| Crystal | Space group | Case | Theory | Remark | Result |
|---|---|---|---|---|---|
| Si–O bond cleavage in Si(OSiH3)F2-OSiH3 (a cluster model of SiO2) by NH2O⁻ in aqueous solution | - | associative attack at 1 molar etchant, with 3 more water molecules included explicitly | ωB97M-V/SMD//B3LYP-D4 | this method missed its lab check | relative electronic energy of the pre-reactive complex (separated reactants set to zero) -35.0 kJ mol⁻¹; electronic energy of TS1 (Si–O bond formation and H transfer) relative to the separated reactants -30.9 kJ mol⁻¹; electronic energy of formation of the first intermediate (adduct) from the isolated reactants -143.6 kJ mol⁻¹; TS2 electronic energy referenced to the free reactants (Si-O bond-forming step) -104.1 kJ mol⁻¹; electronic energy of the addition intermediate Int2 relative to the separated-reactant asymptote -126.1 kJ mol⁻¹; electronic energy of the third transition state (Si–O bond breaking) with respect to the separated reactants -76.8 kJ mol⁻¹ |
| polar orthorhombic (Pca21) ZrO2 with Al on 12.5% of the cation sites and compensating vacancies on 3.12% of the O sites, with the dopants filling adjacent cation planes in turn, normal to the polar phase's a axis | - | stress-free, Zr28Al4O62 cell | DFT-PBEsol | not checked against measurements; the polar phase is strongly distorted | a 5.205 angstrom; lattice parameter b 5.017 angstrom; c-axis lattice constant 5.062 angstrom |
| gaseous HfCl3(NHtBu) | - | name: (tert-butylamido)trichlorohafnium | binary-encounter-Bethe (BEB) theory on Hartree-Fock orbitals with an ωB97M-V threshold | not checked against measurements; Hartree-Fock's electronic state may differ from DFT's | electron-impact total ionization cross section (TICS) at 10 eV 0.0878 Å²; electron-impact total ionization cross section (TICS) at 12 eV 0.366 Å²; electron-impact total ionization cross section (TICS) at 15 eV 2.25 Å²; electron-impact total ionization cross section (TICS) at 20 eV 8.02 Å²; electron-impact total ionization cross section (TICS) at 30 eV 16.2 Å²; electron-impact total ionization cross section (TICS) at 50 eV 23.0 Å² |
| Si–Cl bond cleavage in Si(OH)3-Cl by H2O in aqueous solution | - | in neat water with 3 additional explicit waters, associative route | r²SCAN-D4/SMD//B3LYP-D4 | this method missed its lab check | Gibbs free energy barrier at 25 °C (largest rise from the reactants or any preceding minimum) 38.2 kJ mol⁻¹; common logarithm of the transition-state theory (TST) rate per bond per second in pure water at 25 °C 6.1 |
| tetragonal (P42/nmc) ZrO2 with Gd on 12.5% of the cation sites, Ge on 6.25% of the cation sites and compensating vacancies on 3.12% of the O sites | - | stress-free, one quasi-random Zr26Gd4Ge2O62 cell | r²SCAN+rVV10 | - | effective coordination number of Gd 7.6; average bond distance of Gd to its bonded neighbors 2.345 angstrom; effective coordination number of Zr 6.6; average bond distance of Zr to its bonded neighbors 2.148 angstrom; effective coordination number of Ge 4.0; average bond distance of Ge to its bonded neighbors 1.785 angstrom |
| amorphous oxide with a metal composition of In:Ga:Zn = 2:3:1 | - | Ga atom (neighbours O at 1.80, 1.85 and 1.86 Å; H at 1.63 Å; nearest metal Ga at 3.07 Å; 1.63 Å from the defect) at an O vacancy holding one H (charge 0; as H on metal; the missing O was bonded to 1 In and 2 Ga; nearest metals Ga at 1.9 Å, In at 1.9 Å, Ga at 2.1 Å, Ga at 3.1 Å and Ga at 3.6 Å) | DFT-r2SCAN | a learned potential made the glass; this form is never the stable one in HSE06 | Ns↑ − Ns↓ in the atom's PAW sphere 0.035 electrons; on-site p spin magnetisation within the PAW radius 0.047 electrons; nd↑ − nd↓ in the atom's PAW sphere 0.008 electrons |
| gas-phase DEA reaction PbOF2 + e⁻ → PbOF + F⁻ | - | - | ωB97M-V//ωB97X-D3(BJ) | not checked against measurements | thermochemical threshold at 0 K -1.17 eV |
| a free-standing (-111) film of 6 cation layers cut from monoclinic (P21/c) HfO2 | - | bare, doped with 2 In for Hf and 1 O vacancy per 44 Å² cell, dopants in the middle layers | r²SCAN+rVV10 | not checked against measurements | avg. effective CN of In 5.85; mean In–ligand bond length 2.156 angstrom; mean In Bader charge 1.96 e; shortest In–In distance 4.16 angstrom; d_min(In–V_O) 2.15 angstrom; mean per-bond change in bond vector at large distances from the dopants 0.03 angstrom |
| clean TiN(100) | - | reaction Ru(C6H6)(chd) → Ru(chd)* + C6H6* (Ru(C6H6)(chd) = (benzene)(1,3-cyclohexadiene)ruthenium) at a full inhibitor layer of bis(dimethylamino)dimethylsilane (bound by SiMe2(NMe2)2 → SiC4H12N* + C2H6N*; 1.1 per nm²), 1.78 nm² periodic slab, gas held at 10 Pa | transition-state theory on r²SCAN+rVV10 | not checked against measurements; a by-product's leaving isn't counted; an unconfirmed saddle; its electronic state is in doubt; the product can fall back, so it assumes a further step that takes 1 s; with estimated vibrations | log10 of the site-normalised net rate (s⁻¹) at 150 °C, parallel reactions not considered -13.3; log10 of the site-normalised net rate (s⁻¹) at 250 °C, parallel reactions not considered -11.0; log10 of the site-normalised net rate (s⁻¹) at 350 °C, parallel reactions not considered -10.3 |
| one additional O atom incorporated in an amorphous Ti37Al27C36 matrix | - | in one cell, at the highest saddle of the easiest endless path, with nearby atoms Al 1.80, Al 1.87, Ti 1.96, Ti 2.46 Å away, without zero-point energy | RPBE on rescaled r²SCAN geometries | not checked against measurements; for H in metallic glasses such barriers are mostly above the measured ones; a learned potential made the glass | activation energy of permeability (per atom, from triplet-state O2 gas) -2.68 eV |
| amorphous oxide with a metal composition of In:Ga:Zn = 5:1:3 | - | O atom (bonded to 3 In and 1 Zn; 3.81 Å from the defect) at interstitial H (charge +1; as a hydroxyl; nearest metals Zn at 2.2 Å, Ga at 2.5 Å, In at 2.7 Å, In at 2.7 Å and In at 2.7 Å) | DFT-r2SCAN | not checked against measurements; a learned potential made the glass; the structure isn't a minimum in HSE06; without the cell's charged background, about 0.2 eV higher per unit of positive charge; with the core hole its sign may differ | initial-state O 1s core-level shift (CLS) from the mean O binding energy in the defect-free film 0.20 eV; initial-state ΔBE(O 1s) vs. the same atom without the defect 0.12 eV |
| reaction TiCpCl3(g) + 7/4 Si2H6(g) → TiSi2(s) + 3/2 SiCl2(g) + 5/2 C2H4(g) + 11/4 H2(g) | - | - | optB88-vdW//rev-vdW-DF2 | this method missed its lab check, putting depositions too far uphill | reaction energy (electronic) 2.59 eV; Gibbs free energy of reaction at 200 °C and 1 bar partial pressure of each gas 0.17 eV; Gibbs free energy of reaction at 300 °C and 1 bar partial pressure of each gas -0.34 eV; Gibbs free energy of reaction at 400 °C and 1 bar partial pressure of each gas -0.85 eV |
| gas-phase dissociative electron attachment e⁻ + LaCl2(NMe2) → LaCl2 + NMe2⁻ | - | - | PBE0-D3(BJ)//ωB97X-D3(BJ) | not checked against measurements | thermochemical threshold at 0 K 3.20 eV |
| diamond (carbon) | - | Cl_C center | r²SCAN with HSE06 band edges | an unsure finite-size correction; the host's gap may be too narrow | charge-state transition level (2+/1+) referenced to the VBM 1.49 eV; charge-state transition level (2+/1+) under the CBM 3.81 eV |
| amorphous InGaZnO4 (cooled at 3 K/ps) | - | O atom (neighbours Ga at 1.83 Å (which has 4 O), Zn at 1.91 Å (5 O), In at 2.14 Å (5 O)), defect-free, quenched sample 1, 1 eV broadening, energy scale calibrated to ZnO's measured peak | r²SCAN with a full core hole | not checked against measurements; a learned potential made the glass | O K-edge peak absorption cross section (single peak) 1.17 Mb |
| amorphous SiO2 film surface with an areal OH density of 4.1/nm² | - | reaction [C2H3O2]* + Ru(C6H6)(chd) → [C2H3O2]Ru(C6H6)* + chd (Ru(C6H6)(chd) = (benzene)(1,3-cyclohexadiene)ruthenium) at a full inhibitor layer of acetic acid (bound by AcOH + OH* → C2H3O2* + H2O; 3.4 per nm²), less one molecule per cell,, 1.45 nm² periodic slab, gas held at 10 Pa | transition-state theory on optB88-vdW//r²SCAN+rVV10 | not checked against measurements; from a constrained structure, not a true saddle; one patch of a glass that a learned potential made; the constraint may raise the top; the slab has a lower form; the true top may be higher; with estimated vibrations | log k (base 10, k in s⁻¹) for the surface reaction from the adsorbed state at 250 °C -15.2 |
| CH3CH(ads) on CoSi(100) with Co/Si termination | - | - | r²SCAN+rVV10//rev-vdW-DF2 | the same calculation in rev-vdW-DF2 missed its lab check; the slab's lower magnetic state isn't used | formation energy with CH4(g) and H2(g) as reference states 1.29 eV |
| rutile cell of 8 TiO2 formula units with 1 Ti replaced with Ga and 1 H inserted interstitially | - | energetically most favorable arrangement found, no external stress, P1 space group, axes of the rutile parent cell with a ≤ b, single-domain fixed-cell response at 0 K | DFT-PBEsol | the same calculation in r2SCAN+rVV10 missed its lab check; a very soft mode makes the permittivity uncertain along one axis; the cell is polar, so this may be a frozen ferroelectric's response; undoped rutile TiO2 comes out much too soft | isotropic average of the static dielectric tensor 283; static dielectric tensor component εaa 306; zero-frequency dielectric constant for E ∥ b 328; static εr along c 214 |
| gaseous OsS | - | name: osmium monosulfide | ωB97M-V//ωB97X-D3(BJ) | - | E(anion//anion) − E(anion//neutral) -0.01 eV |
| product complex (PC) for the abstraction TaBr5(g) + CH3(g) → TaBr4(g) + CH3Br(g) | - | doublet state | ωB97M-V//ωB97X-D3(BJ) | not checked against measurements; strong spin-orbit coupling is left out | relative enthalpy at 298 K (vs. separated reactants) -74.5 kJ mol⁻¹ |
| nitrogen atom adsorbed on the (110) surface of molybdenum | - | N at its most stable site, 1.8 atoms/nm² | r²SCAN+rVV10 on rescaled rev-vdW-DF2 geometries | the same calculation in rev-vdW-DF2 missed its lab check on pure metals | nitrogen adsorption energy ΔE_ads referenced to NH3(g) − 3/2 H2(g) (negative values are exothermic) -0.98 eV |
| gas-phase dissociative electron attachment e⁻ + Mo(O)MeCl → Mo(O)Me + Cl⁻ | - | - | B2GP-PLYP-D3(BJ)//ωB97X-D3(BJ) | not checked against measurements | thermochemical threshold at 0 K 1.20 eV |
| surface decomposition of NbF5* to NbF4* + F* on the Si termination of NbSi2(10-12) | - | - | r²SCAN+rVV10//rev-vdW-DF2 | the same calculation in rev-vdW-DF2 missed its lab check | forward activation barrier from the adsorbed reactant 0.03 eV; apparent activation barrier, referenced to the gas-phase reactant -0.99 eV |
| 3C-SiC | F-43m | Na on Si's site, neutral, 3 unpaired electrons | HSE06 (partly with r²SCAN force constants) + T-matrix and Boltzmann transport | the same calculation in r2SCAN missed its lab check; leaves out scattering by the defect's spin or reorientation; may not be converged in the phonon mesh; the change in the bonds probably reaches beyond the atoms calculated; from a small supercell, whose images affect the defect strongly | defect concentration nd that lowers κL by 10% at room temperature 2.6e+18 cm^-3; defect concentration nd that lowers κL by 50% at room temperature 5.7e+19 cm^-3 |